Compound; Symmetry; System; Method; Remark; Result
pseudomorphic Al0.25Ga0.75N/GaN(0001); -; "Ga atom (bonded to 4 N at 1.88 to 2.34 Å; 2.0 Å from the defect's centre; 0.9 Å into the GaN from the interface at the N face (000-1) of GaN) at interstitial H (charge +1; 2.8 Å into the GaN from the interface at the N face (000-1) of GaN) in a stack"; HSE06 ΔSCF; "atoms' shifts narrowly missed their lab check; one small model of the interface; the alloy is an ordered stand-in"; Ga 2p binding energy shift with respect to the same atom without the defect 1.13 eV
amorphous oxide of Ga and Zn in the atomic ratio 2:1; -; "Ga atom (with a share of the trapped electrons; neighbours O at 1.88, 1.92 and 2.06 Å; nearest metal Zn at 2.41 Å; 2.23 Å from the defect) at an O vacancy (charge 0; the missing O was bonded to 2 Ga and 2 Zn; nearest metals Zn at 2.1 Å, Ga at 2.2 Å, Ga at 2.2 Å, Zn at 2.3 Å and Ga at 3.5 Å)"; r2SCAN ΔSCF; "not checked against measurements; a learned potential made the glass"; ΔBE(Ga 2p) relative to the Ga mean in the defect-free film -0.79 eV
amorphous InGaZnO4 with a low mass density of 5.53 g cm⁻³; -; "Ga atom (neighbours O at 1.80, 1.82 and 1.86 Å; H at 1.69 Å; nearest metal Ga at 3.15 Å; 1.69 Å from the defect) at an O vacancy with one H 3.2 Å away (charge -1; as H on metal; the missing O was bonded to 3 In and 1 Ga; the metals nearest to the vacant site are Zn at 1.4 Å, In at 1.8 Å, In at 2.3 Å, Ga at 3.0 Å and Ga at 3.5 Å)"; r2SCAN ΔSCF; "not checked against measurements; a learned potential made the glass; metals trap two of the electrons, and in HSE06 such forms are almost never as stable as charge +1; includes a lasting rearrangement of the glass; without the cell's charged background, about 0.2 eV higher per unit of positive charge"; ΔBE(Ga 2p) relative to the Ga mean in the defect-free film 0.07 eV
amorphous In-Ga-Zn-O (In:Ga:Zn = 2:1:1); -; "Ga atom (neighbours O at 1.86, 1.91, 1.96 and 1.97 Å; H at 1.79 Å; nearest metal Zn at 2.88 Å; 1.7 Å from the defect) at an O vacancy holding two H (charge +2; as one H on metal and a hydroxyl; the missing O was bonded to 1 In, 2 Ga and 1 Zn; nearest metals Ga at 1.7 Å, Zn at 2.0 Å, In at 2.2 Å, Ga at 2.9 Å and In at 3.8 Å)"; HSE06 ΔSCF on r2SCAN geometries; "not checked against measurements; a learned potential made the glass; without the cell's charged background, about 0.2 eV higher per unit of positive charge"; ΔBE(Ga 2p) relative to the Ga mean in the defect-free film 0.46 eV
Ga2O3 in the amorphous state; -; "Ga atom (with a share of the trapped electrons; neighbours O at 1.88, 1.95 and 1.97 Å; nearest metal Ga at 2.42 Å; 1.38 Å from the defect) at an O vacancy with one H 2.1 Å away (charge -1; as H on metal; the missing O was bonded to 3 Ga; the metals nearest to the vacant site are Ga at 1.4 Å, Ga at 1.6 Å, Ga at 2.2 Å, Ga at 3.2 Å and Ga at 3.6 Å)"; r2SCAN ΔSCF; "not checked against measurements; a learned potential made the glass; metals trap two of the electrons; without the cell's charged background, about 0.2 eV higher per unit of positive charge"; ΔBE(Ga 2p) relative to the Ga mean in the defect-free film -0.24 eV
amorphous oxide of In and Ga in the atomic ratio 1:5; -; "Ga atom (neighbours O at 1.82, 1.83, 1.83 and 1.84 Å; nearest metal Ga at 2.83 Å; 2.02 Å from the defect) at an O vacancy (charge +2; the missing O was bonded to 3 Ga; nearest metals Ga at 2.0 Å, Ga at 2.0 Å, Ga at 2.3 Å, Ga at 2.8 Å and Ga at 3.0 Å)"; LAK ΔSCF on r2SCAN geometries; "not checked against measurements; a learned potential made the glass; without the cell's charged background, about 0.2 eV higher per unit of positive charge"; ΔBE(Ga 2p) relative to the Ga mean in the defect-free film 0.34 eV
amorphous In-Ga-Zn-O (In:Ga:Zn = 3:1:1); -; "Ga atom (with a share of the trapped electrons; neighbours O at 1.83, 1.86 and 1.86 Å; nearest metal In at 2.76 Å; 1.73 Å from the defect) at an O vacancy (charge 0; the missing O was bonded to 2 In and 1 Ga; nearest metals In at 1.6 Å, Ga at 1.7 Å, In at 2.2 Å, In at 3.1 Å and Zn at 3.5 Å)"; HSE06 ΔSCF on r2SCAN geometries; "not checked against measurements; a learned potential made the glass"; ΔBE(Ga 2p) relative to the Ga mean in the defect-free film -0.38 eV
amorphous In-Ga-Zn-O (In:Ga:Zn = 1:1:4); -; "Ga atom (with a share of the trapped electrons; neighbours O at 1.86, 1.88 and 2.05 Å; nearest metal Zn at 2.41 Å; 2.38 Å from the defect) at an O vacancy holding one H (charge -1; as H on metal; the missing O was bonded to 2 Ga and 2 Zn; nearest metals Zn at 1.3 Å, Ga at 1.9 Å, Ga at 2.4 Å, Zn at 2.5 Å and Zn at 2.9 Å)"; r2SCAN ΔSCF; "not checked against measurements; a learned potential made the glass; metals trap two of the electrons, and in HSE06 such forms are almost never as stable as charge +1; without the cell's charged background, about 0.2 eV higher per unit of positive charge"; ΔBE(Ga 2p) relative to the Ga mean in the defect-free film -0.43 eV
zinc-blende GaP; F-43m; Te on P's site next to interstitial H, charge 0, atom: Ga with 1 H at 1.62 Å, 3 P at 2.34 Å and 1 Te at 3.03 Å, 1.6 Å from the defect; PBEsol ΔSCF on r2SCAN geometries; "such values missed their lab check, which had only other elements; one k-point can split like atoms by about 0.3 eV"; Ga 2p core-level binding energy shift from the defect-free crystal -0.43 eV
wurtzite gallium mononitride; -; S–Be defect pair (S_N–Be_Ga), charge 0, atom: Ga with 3 N at 1.91 to 1.92 Å and 1 S at 2.24 Å, 2.2 Å from the defect; PBEsol ΔSCF on r2SCAN geometries; such values missed their lab check, which had only other elements; Ga 2p core-level binding energy shift from the defect-free crystal 0.27 eV
amorphous In-Ga-Zn-O (In:Ga:Zn = 3:2:1); -; "Ga atom (neighbours O at 1.81, 1.85, 1.98 and 2.30 Å; H at 1.66 Å; nearest metal In at 3.26 Å; 1.66 Å from the defect) at an O vacancy holding one H (charge -1; as H on metal; the missing O was bonded to 2 In, 1 Ga and 1 Zn; nearest metals Zn at 1.8 Å, Ga at 2.0 Å, In at 2.2 Å, In at 2.6 Å and In at 3.3 Å)"; HSE06 ΔSCF on r2SCAN geometries; "not checked against measurements; a learned potential made the glass; it may ionize in a larger cell; metals trap two of the electrons, and in HSE06 such forms are almost never as stable as charge +1; includes a lasting rearrangement of the glass; without the cell's charged background, about 0.2 eV higher per unit of positive charge"; ΔBE(Ga 2p) relative to the Ga mean in the defect-free film 0.18 eV
Al2O3 on Al0.25Ga0.75N(0001); -; "Ga atom (bonded to 4 N at 1.92 to 1.97 Å; 3.7 Å from the defect's centre; 4.1 Å into the Al0.25Ga0.75N from the interface at the N face (000-1) of Al0.25Ga0.75N) at interstitial H (charge -1; 4.8 Å into the Al0.25Ga0.75N from the interface at the N face (000-1) of Al0.25Ga0.75N) in a stack"; HSE06 ΔSCF; "atoms' shifts narrowly missed their lab check; one small model of the interface; the glass has partly ordered"; Ga 2p binding energy shift with respect to the same atom without the defect -0.46 eV
amorphous In-Ga-Zn-O (In:Ga:Zn = 1:3:2); -; "Ga atom (with a share of the trapped electrons; neighbours O at 1.81, 1.93 and 1.99 Å; nearest metal Ga at 2.66 Å; 1.48 Å from the defect) at an O vacancy (charge 0; the missing O was bonded to 2 Ga and 1 Zn; nearest metals Ga at 1.5 Å, Ga at 1.5 Å, Zn at 2.0 Å, Ga at 2.9 Å and Zn at 3.5 Å)"; LAK ΔSCF on r2SCAN geometries; "not checked against measurements; a learned potential made the glass"; ΔBE(Ga 2p) relative to the Ga mean in the defect-free film -0.02 eV
overlayer of Al2O3 on (001)-oriented GaSb terminated by gallium atoms; -; "Ga atom (bonded to 3 O at 1.97 to 2.15 Å and 2 Sb at 2.68 to 2.73 Å; 0.5 Å into the GaSb from the interface) in a stack"; r2SCAN ΔSCF on HSE06 geometries; "atoms' shifts narrowly missed their lab check; one small model of the interface"; Ga 2p chemical shift from the average binding energy in the bulk-like region of the GaSb 0.74 eV
amorphous In-Ga-Zn oxide (In:Ga:Zn = 10:1:1); -; nearest metal to an H on metal at an O vacancy holding one H (charge +1); r2SCAN ΔSCF; "not checked against measurements; a learned potential made the glass; without the cell's charged background, about 0.2 eV higher per unit of positive charge; some sites aren't minima in HSE06"; "Ga 2p XPS binding-energy shift from the element's average in the defect-free film (mean over 6 Ga-occupied sites) 0.18 eV; minimum Ga 2p core-level shift (CLS) across 6 Ga sites, referenced to the mean Ga binding energy in the defect-free film -0.05 eV; highest Ga 2p core-level shift among 6 Ga sites, relative to the mean Ga 2p binding energy of the defect-free film 0.70 eV"
GaN(0001) with an overlayer of Al2SiO5; -; "Ga atom (bonded to 3 N at 1.90 to 1.94 Å and 1 S at 2.25 Å; bonded to the added S; 1.6 Å into the GaN from the interface at the N face (000-1) of GaN) at an N dangling bond (backed by three Ga) with S in place of the N (charge 0; 0.6 Å into the GaN from the interface at the N face (000-1) of GaN) in a stack"; HSE06 ΔSCF; "atoms' shifts narrowly missed their lab check; one small model of the interface"; Ga 2p binding energy shift with respect to the same atom without the defect 0.02 eV